The O atom (of those within 4 Å) whose 1s level changes most at interstitial H (charge -1) in amorphous 1:2:1 indium-gallium-zinc oxide was studied in HSE06 ΔSCF on r2SCAN geometries (remark: not checked against measurements; a learned potential made the glass; without the cell's charged background, about 0.2 eV higher per unit of positive charge; most sites include a lasting rearrangement of the glass; most sites probably have a lower form), where its O 1s XPS binding-energy shift from the element's mean in the defect-free film (15-site average) equals -0.37 eV, its O 1s core-level shift (CLS) from the mean O 1s BE of the defect-free film, minimum across 15 sites equals -0.89 eV and its shift in O 1s core-electron binding energy (ΔCEBE) from the O average of the film without defects, maximum of 15 sites equals 0.32 eV.
Within DFT (r2SCAN), an isolated Na atom dissolved in compacted a-SiO2 (charge state +1, averaged over cells) (remark: the glass is a bond-switching model) is found to have a Bader charge of Na at the start of migration of 0.91 e, a total spin moment at the initial state (IS) of the hop of 0 Bohr magnetons, a first-neighbor distance of Na at the starting point of the migration path of 2.40 Å and an elastic strain energy of the glass network at the start of migration of 0.39 eV.
Within LAK on r2SCAN geometries, an O atom (bonded to 1 In and 3 Zn; 2.68 Å from the defect) at interstitial H (charge -1; as H on metal; nearest metals Zn at 1.6 Å, Zn at 1.7 Å, Zn at 2.6 Å, Zn at 2.6 Å and Zn at 2.8 Å) in amorphous In-Zn mixed oxide with a molar In-to-Zn ratio of 1:3 (remark: such values missed their lab check; a learned potential made the glass; usually not the lowest form at this charge; includes a lasting rearrangement of the glass) is found to have a ¹⁷O quadrupolar coupling constant C_Q of 2.44 MHz.
Within DFT-PBEsol, orthorhombic La3Ni3Zn in Cmcm, #63 (r2SCAN-relaxed structure, a < b < c) is found to have a resistivity–mean free path product for transport along a, constant-λ approximation of 15.1 ×10⁻¹⁶ Ω m², a (ρ₀λ)_b, constant mean free path of 27.0 ×10⁻¹⁶ Ω m², a ρ₀λ product along c (constant mean free path approximation) of 20.3 ×10⁻¹⁶ Ω m² and a constant-mean-free-path ρλ (harmonic mean over the three principal axes) of 19.7 ×10⁻¹⁶ Ω m².